TaAlB [C2/c, #15], substitutional Ga impurity at the B site (GaB), on 1 of 10 sublattice sites
functional: HSE06
density of states within about 0.4 eV of the Fermi energy: 0.270 states/eV per atom

Zr₃SnN [Cmcm, #63], substitutional P impurity at the N site (PN), on 1 of 6 sublattice sites
functional: WC
density of states within about 0.4 eV of the Fermi energy: 0.522 states/eV per atom

PtPdAgGa [P4mm, #99], neutral Ga-site vacancy (VGa), periodic cell with 32 atoms
functional: MS-PBEl
density of states within about 0.4 eV of the Fermi energy: 0.278 states/eV per atom

Ni3Cu4 [R3m], Ag substituting for Cu (site 1 of 4), 6.25% Ag
functional: r2SCAN+rVV10
density of states within about 0.4 eV of the Fermi energy: 0.712 states/eV per atom
spin polarisation of the electronic states near the Fermi level: -52.36 %
net magnetic moment of the simulation cell (spin only): 7.241 μB
largest atomic spin magnetic moment: 0.762 μB

A15 Nb₃Ir
functional: AM05
density of states within about 0.4 eV of the Fermi energy: 0.759 states/eV per atom

MnAl12 [Im-3], Zn substituting for Al, 1 in 24
functional: r2SCAN+rVV10
density of states within about 0.4 eV of the Fermi energy: 0.292 states/eV per atom

ZrCoNiZn [F-43m]
functional: LDA
density of states within about 0.4 eV of the Fermi energy: 0.745 states/eV per atom

ZrTi₅Ga₂C₂ [Amm2, #38]
functional: PBEsol
density of states within about 0.4 eV of the Fermi energy: 0.692 states/eV per atom
highest zone-center phonon frequency of the computed cell: 624.8 cm⁻¹
energy relative to the composition-weighted average of Ti₃GaC and Zr₃GaC in their Cmcm forms: 10.80 meV atom⁻¹

Ti₂IrPtCu₂Al₂ [P4̄m2, #115], neutral Pt-site vacancy (VPt), periodic cell with 32 atoms
functional: HSE06
density of states within about 0.4 eV of the Fermi energy: 0.428 states/eV per atom

MnPdP [P6̄2m, #189], neutral Mn-site vacancy (VMn), periodic cell with 27 atoms
functional: PBEsol
density of states within about 0.4 eV of the Fermi energy: 0.621 states/eV per atom
spin polarisation of the electronic states near the Fermi level: -39.45 %
net magnetic moment of the simulation cell (spin only): 15.49 μB
largest atomic spin magnetic moment: 2.272 μB

HfZr2NbZn8 [Cm]
functional: r2SCAN+SOC
density of states within about 0.4 eV of the Fermi energy: 0.861 states/eV per atom

Ge₂MnSe₄ [R3̄m, #166], substitutional Ti impurity at the Mn site (TiMn), on 1 of 4 sublattice sites
functional: rVV10
density of states within about 0.4 eV of the Fermi energy: 0.386 states/eV per atom
spin polarisation of the electronic states near the Fermi level: 21.53 %
net magnetic moment of the simulation cell (spin only): 9.977 μB
largest atomic spin magnetic moment: 3.338 μB